First-principles data

- MgBi4O8 (P-1): r2SCAN+D3(BJ)-ATM hole mass (harmonic mean over directions) 1.231 m_e
- AgCuAl2O4 (P-6m2, No. 187): LDA (VWN) (remark: doubtful) hole mass (harmonic mean over directions) 7.126 m_e
- Fr2TlGaCl6 (Fm-3m): PBEsol hole mass (harmonic mean over directions) 0.698 m_e, shear modulus (Hill average) 9.20 GPa, Young's modulus (Hill average) 24.38 GPa, elastic constant C11 46.46 GPa, elastic constant C12 11.48 GPa
- BiTeSe (C2/m): MS-B86bl (remark: doubtful: the gap is so narrow that the bands may be inverted) hole mass (harmonic mean over directions) 0.228 m_e
- ZnBi2TiO6 (R3): TM hole mass (harmonic mean over directions) 1.444 m_e
- Ag2CdSiS2Se2 (Fmm2, No. 42): LDA (remark: doubtful: the gap is so narrow that the bands may be inverted) hole mass (harmonic mean over directions) 0.648 m_e
- ordered MgSn0.5Si0.5N2 (I-42m, No. 121): PBEsol hole mass (harmonic mean over directions) 1.349 m_e, shear modulus (Hill average) 78.50 GPa, Young's modulus (Hill average) 201.9 GPa, elastic constant C11 212.4 GPa, elastic constant C12 148.8 GPa
- Ba4BiSb3O10 (P1): PBEsol hole mass (harmonic mean over directions) 1.726 m_e, shear modulus (Hill average) 23.51 GPa, Young's modulus (Hill average) 60.44 GPa, highest zone-centre vibration of the computed cell 628.8 cm⁻¹, energy of mixing from Ba2Bi2O5 and Ba2Sb2O5 in the P21/c structure -6.189 meV/atom, Poisson's ratio (Hill average) 0.285
- Al2Ga3BP6 (Pmm2, No. 25): vdW-DF2 hole mass (harmonic mean over directions) 0.274 m_e
- Rb2LiAlF6 (P-3m1, No. 164): MS2 (remark: doubtful) hole mass (harmonic mean over directions) 7.418 m_e
- ordered Mg0.2Cd0.8Te (I-4, No. 82): r2SCAN hole mass (harmonic mean over directions) 0.268 m_e, shear modulus (Hill average) 13.92 GPa, Young's modulus (Hill average) 37.37 GPa, elastic constant C11 54.83 GPa, elastic constant C12 30.04 GPa, elastic constant C13 34.06 GPa
- Sr2ScBiO6 (R-3, No. 148): r2SCAN (remark: doubtful) hole mass (harmonic mean over directions) 3.107 m_e
- Y4Sc2WO12 (P1, No. 1): r2SCAN+rVV10 (remark: doubtful) hole mass (harmonic mean over directions) 3.067 m_e
- Sc2Se3 (P-3m1, No. 164): r2SCAN+D3(BJ) hole mass (harmonic mean over directions) 0.689 m_e
- Mg2AsN3 (Cmc21, No. 36): r2SCAN hole mass (harmonic mean over directions) 1.310 m_e, shear modulus (Hill average) 77.89 GPa, Young's modulus (Hill average) 198.1 GPa, Poisson's ratio (Hill average) 0.271, longitudinal speed of sound in a polycrystal 8.054 km/s
- Mg3CdZn2O6 (P3m1, No. 156): AM05+U hole mass (harmonic mean over directions) 1.110 m_e
- Zn2Sn2P3As (C2): PBEsol hole mass (harmonic mean over directions) 0.141 m_e
- Sn2Bi2Te5 (P-3m1): r2SCAN+rVV10 hole mass (harmonic mean over directions) 0.192 m_e
- AgGaSeTe (Cc, No. 9): WC (remark: doubtful: the gap is so narrow that the bands may be inverted) hole mass (harmonic mean over directions) 0.072 m_e
- Cs2AgCl7 (I4/mmm, No. 139): BEEF-vdW (remark: doubtful) hole mass (harmonic mean over directions) 1.614 m_e
- AlAsO4 (Cmmm, No. 65): PBEsol hole mass (harmonic mean over directions) 1.243 m_e, shear modulus (Hill average) 145.4 GPa, Young's modulus (Hill average) 357.7 GPa, Poisson's ratio (Hill average) 0.230, longitudinal speed of sound in a polycrystal 9.034 km/s
- Sr6S5Se (C2/m, No. 12): r2SCAN+D3(BJ)-ATM hole mass (harmonic mean over directions) 0.546 m_e
- Ba5V4O15 (P-3m1, No. 164): r2SCAN hole mass (harmonic mean over directions) 1.353 m_e
- ordered MgSn0.5Ge0.5O3 (C2/m, No. 12): PBEsol (remark: doubtful) hole mass (harmonic mean over directions) 1.955 m_e
- Ba2AlNbO6 (Fm-3m): AM05 (remark: doubtful) hole mass (harmonic mean over directions) 1.214 m_e
- MgIn2PbCl6 (R3, No. 146): WC hole mass (harmonic mean over directions) 4.273 m_e
- In2S2Te (I41md, No. 109): AK13 (remark: doubtful) hole mass (harmonic mean over directions) 4.402 m_e
- ordered In0.5Ga0.5As0.25P0.5Sb0.25 (P2, No. 3): r2SCAN (remark: doubtful: the gap is so narrow that the bands may be inverted) hole mass (harmonic mean over directions) 0.086 m_e
- SnTi2S6 (C2/m, No. 12): r2SCAN+rVV10 (remark: doubtful) hole mass (harmonic mean over directions) 0.558 m_e
- RbNa2P (R-3m, No. 166): LDA (remark: doubtful: the gap is so narrow that the bands may be inverted) hole mass (harmonic mean over directions) 0.194 m_e
- Fr2Na3I2Cl3 (Cm, No. 8): PBEsol (remark: doubtful) hole mass (harmonic mean over directions) 1.498 m_e
- AgAsO3 (C2/m, No. 12): GAM (remark: doubtful) hole mass (harmonic mean over directions) 1.052 m_e